Computed values

Within r²SCAN, the calcium platinum germanide CaPtGe in P21/c is found to have a number of 5d electrons per platinum atom in filled states of 9.2, a normalized first moment of the occupied Pt 5d projected density of states about EF of -3.75 eV, a number of 4s electrons per germanium atom in filled states of 1.6, a normalized first moment of the occupied Ge 4s projected density of states about EF of -9.12 eV, a number of 4p electrons per germanium atom in filled states of 3.3 and a normalized first moment of the occupied Ge 4p projected density of states about EF of -3.44 eV.